Simulation summary

* Tl2UF6 in Immm: HSE06 computed band gap 3.40 eV
* HfCl4 in C2/c, monoclinic: HSE06 computed band gap 5.06 eV
* C4H5CuN2S3 in P2_1/c, monoclinic: HSE06 computed band gap 2.91 eV
* FrMgP in P4/nmm, tetragonal: HSE06 computed band gap 1.90 eV
* Rb3Dy3US8 in R-3m, rhombohedral: HSE06 (remark: 4f levels left out) computed band gap 2.73 eV
* Fe2Te in P-3m1, trigonal: HSE06 computed band gap 0.00 eV
* Rb2PaUSe4 in P2/m, monoclinic: r²SCAN+rVV10 computed band gap 0.00 eV
* K2MgUTe4 in P2/m: HSE06 computed band gap 1.63 eV
* Ba2Ag2US5 in C2/m, monoclinic: HSE06 computed band gap 1.97 eV
* GaAl7N8 in Cm, monoclinic: GW (G0W0 from r²SCAN) computed band gap 5.91 eV
* CaTi2O5 in Cmcm: HSE06 computed band gap 4.69 eV
* La2CoIr3As4 in P-4m2, tetragonal: r2SCAN computed band gap 0.00 eV
* LaYCu2O2S2 in P4mm: HSE06 computed band gap 2.66 eV
* CeZnB5O10 in P21/c: HSE06 computed band gap 4.70 eV
* CaPuIrO6 in P-31c, trigonal: HSE06 computed band gap 0.96 eV
* Ca5AsN5 in Pbcm, orthorhombic: HSE06 computed band gap 2.88 eV
* Na3MoO3N in Pmn21: GW (G0W0 from r²SCAN) computed band gap 6.13 eV
* Na2PtSe2 in Cmc2_1, orthorhombic: HSE06 computed band gap 1.83 eV
* Mg2Ni2RhO6 in C2/m, monoclinic: HSE06 computed band gap 0.69 eV
* Li3V(PO4)2 in P-1: r²SCAN+U computed band gap 1.72 eV
* Cu2Cr3AsS8 in R-3m, rhombohedral: HSE06 computed band gap 0.00 eV
* C5H7FO4 in P2_1/c, monoclinic: HSE06 computed band gap 6.62 eV
* MgAg3Zn8 in P3m1, trigonal: r2SCAN computed band gap 0.00 eV
* C2H10Cr2N2O7 in C2/c, monoclinic: HSE06 computed band gap 4.24 eV